Crystal  System  Functional  Remark  Result
Ti-alloyed polar Pca2₁ Hf0.5Zr0.5O2 with Ti on 6.25% of cation sites  (001)-oriented film at -3% epitaxial strain, biaxial, one Hf15Zr15Ti2O64 special quasirandom structure, uniform switching through the Pbcm phase, oxygen ions passing through the cation planes  DFT-LDA  not checked against measurements  energy barrier for polarization reversal 95.1 meV per formula unit; energy of the polarization-reversed state with respect to the starting state, for a fixed dopant arrangement 0.3 meV per formula unit; ½ΔP on switching, c-axis component 65.6 μC cm⁻²
polar Pca2₁ phase of ZrO2 with 3.12 cat.% Y and F on 1.56% of anion sites  zero external stress, single Zr31YO63F SQS cell, lowest-lying free (unconstrained) switching path found, 32-f.u. cell  HSE06 on r2SCAN+rVV10 geometries  not checked against measurements; its saddle is one of uniform reversal  energy barrier for polarization reversal 39.4 meV per formula unit
Mg/O co-substituted wurtzite AlN (8.33% of cation sites Mg, 8.33% of anion sites O)  zero external stress, single Al44Mg4N44O4 SQS cell, lowest-lying free (unconstrained) switching path found, 48-f.u. cell  r²SCAN  not checked against measurements  energy barrier for polarization reversal 77.5 meV per formula unit
polar Pca2₁ phase of ZrO2 with 12.5 cat.% Ga and F on 6.25% of anion sites  stress-free, single Zr28Ga4O60F4 special quasirandom structure, collective polarization reversal through the Pbcm intermediate with oxygen crossing the cation planes  r²SCAN  not checked against measurements  energy barrier for polarization reversal 148.8 meV per formula unit; energy of the polarization-reversed state with respect to the starting state, for a fixed dopant arrangement 15.7 meV per formula unit; ½ΔP on switching, c-axis component 77.5 μC cm⁻²
polar Pca2₁ phase of HfO2 with 6.25 cat.% Sr and compensating vacancies on 3.12% of O sites, the Sr filling adjacent cation planes perpendicular to b in turn  uniform switching with interconversion of polar and spacer layers, Hf30Sr2O62 supercell, no external stress  DFT-LDA  not checked against measurements  energy barrier for polarization reversal 88.2 meV per formula unit; energy of the polarization-reversed state with respect to the starting state, for a fixed dopant arrangement 48.1 meV per formula unit; ½ΔP on switching, c-axis component 46.7 μC cm⁻²
Al-doped polar orthorhombic Hf0.5Zr0.5O2 (Pca2₁) with Al on 6.25% of cation sites and charge-compensating vacancies on 1.56% of O sites  (111)-oriented film at -2% epitaxial strain, biaxial, one Hf15Zr15Al2O63 special quasirandom structure, uniform switching through the Pbcm phase, oxygen ions passing through the cation planes  r²SCAN  not checked against measurements; the polar phase is strongly distorted  energy barrier for polarization reversal 146.6 meV per formula unit; energy of the polarization-reversed state with respect to the starting state, for a fixed dopant arrangement 17.5 meV per formula unit; ½ΔP on switching, c-axis component 78.4 μC cm⁻²
Ga-doped wurtzite AlN with Ga on 8.33% of cation sites  no applied stress, one quasirandom Al44Ga4N48 supercell, single-domain homogeneous reversal by way of the h-BN-type structure  r2SCAN+rVV10  not checked against measurements  energy barrier for polarization reversal 256.7 meV per formula unit; energy of the polarization-reversed state with respect to the starting state, for a fixed dopant arrangement 0.0 meV per formula unit
wurtzite AlN with In on 16.7% of the cation sites  stress-free, one quasi-random Al40In8N48 cell, uniform polarization reversal through the layered hexagonal structure  HSE06 on r2SCAN+rVV10 geometries  not checked against measurements  energy barrier for polarization reversal 312.6 meV per formula unit
Sc-doped polar orthorhombic ZrO2 (Pca2₁) with Sc on 6.25% of cation sites and charge-compensating vacancies on 1.56% of O sites  (001)-oriented film at +3% epitaxial strain, biaxial, one Zr30Sc2O63 special quasirandom structure, uniform switching through the Pbcm phase, oxygen ions passing through the cation planes  GGA-PBEsol  not checked against measurements  energy barrier for polarization reversal 144.5 meV per formula unit; energy of the polarization-reversed state with respect to the starting state, for a fixed dopant arrangement 2.1 meV per formula unit; ½ΔP on switching, c-axis component 71.5 μC cm⁻²
polar orthorhombic (Pca21) Hf0.5Zr0.5O2 with Ca on 6.25% of the cation sites and W on 6.25% of the cation sites  zero external stress, single Hf14Zr14Ca2W2O64 SQS cell, lowest-lying free (unconstrained) switching path found, 32-f.u. cell  GGA-PBEsol  not checked against measurements  energy barrier for polarization reversal 25.8 meV per formula unit
Ce-alloyed polar Pca2₁ HfO2 with Ce on 12.5% of cation sites  zero external stress, single Hf28Ce4O64 SQS cell, lowest-lying free (unconstrained) switching path found, 32-f.u. cell  HSE06 on r2SCAN+rVV10 geometries  not checked against measurements; its saddle is one of uniform reversal  energy barrier for polarization reversal 54.2 meV per formula unit
Y-doped wurtzite Al0.67Sc0.33N with Y on 8.33% of cation sites  no applied stress, one quasirandom Al28Sc16Y4N48 supercell, single-domain homogeneous reversal by way of the h-BN-type structure  HSE06 on r2SCAN+rVV10 geometries  not checked against measurements  energy barrier for polarization reversal 87.1 meV per formula unit
Pca21 La:ZrO2 (6.25% La on the cation sublattice, 1.56% compensating V_O on the O sublattice, dopants filling adjacent (001) cation planes in sequence)  Zr30La2O63 cell at zero stress, most favorable ferroelectric switching path found without constraints in 32 formula units  r2SCAN+rVV10  not checked against measurements  energy barrier for polarization reversal 16.0 meV per formula unit
polar Pca2₁ phase of HfO2 with 6.25 cat.% Al and F on 3.12% of anion sites  unstressed, a single quasi-random Hf30Al2O62F2 supercell, uniform P reversal in which polar and spacer layers trade places  r²SCAN  not checked against measurements  energy barrier for polarization reversal 46.6 meV per formula unit; energy of the polarization-reversed state with respect to the starting state, for a fixed dopant arrangement 29.9 meV per formula unit; ½ΔP on switching, c-axis component 43.0 μC cm⁻²
Sc-doped wurtzite AlN with Sc on 4.17% of cation sites  no applied stress, one quasirandom Al46Sc2N48 supercell, single-domain homogeneous reversal by way of the h-BN-type structure  GGA-PBEsol  not checked against measurements  energy barrier for polarization reversal 172.6 meV per formula unit; energy of the polarization-reversed state with respect to the starting state, for a fixed dopant arrangement 0.0 meV per formula unit
Yb-doped polar orthorhombic HfO2 (Pca2₁) with Yb on 12.5% of cation sites and charge-compensating vacancies on 3.12% of O sites  zero stress, single Hf28Yb4O62 SQS, homogeneous polarization switching via the tetragonal phase  DFT-LDA  not checked against measurements  energy barrier for polarization reversal 31.5 meV per formula unit; energy of the polarization-reversed state with respect to the starting state, for a fixed dopant arrangement 28.7 meV per formula unit; ½ΔP on switching, c-axis component 40.0 μC cm⁻²
Sb-doped polar orthorhombic Hf0.5Zr0.5O2 (Pca2₁) with Sb on 12.5% of cation sites and charge-compensating vacancies on 3.12% of O sites  zero external stress, single Hf14Zr14Sb4O62 SQS cell, lowest-lying free (unconstrained) switching path found, 32-f.u. cell  r²SCAN  not checked against measurements  energy barrier for polarization reversal 34.1 meV per formula unit
Yb-doped wurtzite AlN with Yb on 25% of cation sites  no applied stress, one quasirandom Al36Yb12N48 supercell, single-domain homogeneous reversal by way of the h-BN-type structure  GGA-PBEsol  not checked against measurements  energy barrier for polarization reversal 164.4 meV per formula unit; energy of the polarization-reversed state with respect to the starting state, for a fixed dopant arrangement 7.8 meV per formula unit; ½ΔP on switching, c-axis component 113.0 μC cm⁻²
wurtzite AlN with Lu on 16.7% of the cation sites  (0001) film at +3% biaxial strain, one quasi-random Al40Lu8N48 cell, lowest unconstrained path found for polarization reversal in 48 formula units  r²SCAN  not checked against measurements  energy barrier for polarization reversal 59.9 meV per formula unit
Gd-doped polar orthorhombic ZrO2 (Pca2₁) with Gd on 6.25% of cation sites and charge-compensating vacancies on 1.56% of O sites  (111) epitaxial film, +1% biaxial strain, alloy modeled by one Zr30Gd2O63 SQS, polarization reversal of 32 formula units along the lowest path found without constraints  DFT-LDA  not checked against measurements  energy barrier for polarization reversal 10.9 meV per formula unit
Ca-doped polar orthorhombic Hf0.5Zr0.5O2 (Pca2₁) with Ca on 3.12% of cation sites and charge-compensating vacancies on 1.56% of O sites  film orientation (001), biaxial strain 0%, one Zr16Hf15CaO63 SQS, switching path: uniform, polar ↔ spacer layer swap  DFT-LDA  not checked against measurements  energy barrier for polarization reversal 52.4 meV per formula unit; energy of the polarization-reversed state with respect to the starting state, for a fixed dopant arrangement 19.4 meV per formula unit; ½ΔP on switching, c-axis component 52.0 μC cm⁻²
Al-doped polar orthorhombic HfO2 (Pca2₁) with Al on 6.25% of cation sites and charge-compensating vacancies on 1.56% of O sites  (001)-oriented film at 0% epitaxial strain, biaxial, one Hf30Al2O63 special quasirandom structure, uniform switching through the Pbcm phase, oxygen ions passing through the cation planes  GGA-PBEsol  not checked against measurements  energy barrier for polarization reversal 157.6 meV per formula unit; energy of the polarization-reversed state with respect to the starting state, for a fixed dopant arrangement 12.2 meV per formula unit; ½ΔP on switching, c-axis component 71.4 μC cm⁻²
Lu-doped wurtzite GaN with Lu on 8.33% of cation sites  zero external stress, single Ga44Lu4N48 SQS cell, lowest-lying free (unconstrained) switching path found, 48-f.u. cell  HSE06 on r2SCAN+rVV10 geometries  not checked against measurements  energy barrier for polarization reversal 95.0 meV per formula unit
wurtzite AlN with Mg on 16.7% of the cation sites and Ta on 8.33% of the cation sites  (0001) film at -3% biaxial strain, one quasi-random Al36Mg8Ta4N48 cell, lowest unconstrained path found for polarization reversal in 48 formula units  r2SCAN+rVV10  not checked against measurements  energy barrier for polarization reversal 93.6 meV per formula unit
polar orthorhombic (Pca21) ZrO2 with La on 6.25% of the cation sites and Nb on 6.25% of the cation sites  unstressed, a single quasi-random Zr28La2Nb2O64 supercell, uniform P reversal in which polar and spacer layers trade places  r2SCAN+rVV10  not checked against measurements  energy barrier for polarization reversal 26.4 meV per formula unit; energy of the polarization-reversed state with respect to the starting state, for a fixed dopant arrangement -2.9 meV per formula unit; ½ΔP on switching, c-axis component 51.7 μC cm⁻²
Y-doped wurtzite GaN with Y on 33.3% of cation sites  (0001) epitaxial film, +1% biaxial strain, alloy modeled by one Ga32Y16N48 SQS, polarization reversal of 48 formula units along the lowest path found without constraints  GGA-PBEsol  not checked against measurements  energy barrier for polarization reversal 48.9 meV per formula unit
Co-doped polar orthorhombic ZrO2 (Pca2₁) with Co on 3.12% of cation sites and charge-compensating vacancies on 1.56% of O sites  unstressed, a single quasi-random Zr31CoO63 supercell, uniform P reversal in which polar and spacer layers trade places  HSE06 on r2SCAN+rVV10 geometries  not checked against measurements  energy barrier for polarization reversal 40.3 meV per formula unit
wurtzite Zn0.67Mg0.33O with gallium substituted on 12.5% of cation sites and a compensating cation-vacancy concentration of 6.25% of cation sites  no applied stress, one quasirandom Zn23Mg16Ga6O48 supercell, single-domain homogeneous reversal by way of the h-BN-type structure  r2SCAN+rVV10  not checked against measurements  energy barrier for polarization reversal 26.0 meV per formula unit; energy of the polarization-reversed state with respect to the starting state, for a fixed dopant arrangement 17.5 meV per formula unit
Er-doped polar orthorhombic ZrO2 (Pca2₁) with Er on 6.25% of cation sites and charge-compensating vacancies on 1.56% of O sites  stress-free, single Zr30Er2O63 special quasirandom structure, collective polarization reversal through the Pbcm intermediate with oxygen crossing the cation planes  r2SCAN+rVV10  not checked against measurements  energy barrier for polarization reversal 133.2 meV per formula unit; energy of the polarization-reversed state with respect to the starting state, for a fixed dopant arrangement 2.3 meV per formula unit; ½ΔP on switching, c-axis component 66.5 μC cm⁻²
polar orthorhombic ZrO2 (space group Pca2₁)  (001) film, biaxial strain ε = 0%, uniform switching, oxygen passing through the cation planes via the Pbcm structure  HSE06 on r2SCAN+rVV10 geometries  not checked against measurements  energy barrier for polarization reversal 166.8 meV per formula unit
wurtzite GaN with Sc on 41.7% of the cation sites  (0001) film at +3% biaxial strain, one quasi-random Ga28Sc20N48 cell, lowest unconstrained path found for polarization reversal in 48 formula units  r²SCAN  not checked against measurements  energy barrier for polarization reversal 51.3 meV per formula unit
layer-ordered wurtzite ZnO with Mg on 25% of cation sites, all in every second (0001) cation layer  zero stress, Zn36Mg12O48 supercell, homogeneous polarization switching via the layered hexagonal phase  r2SCAN+rVV10  not checked against measurements  energy barrier for polarization reversal 65.1 meV per formula unit; energy of the polarization-reversed state with respect to the starting state, for a fixed dopant arrangement 0.0 meV per formula unit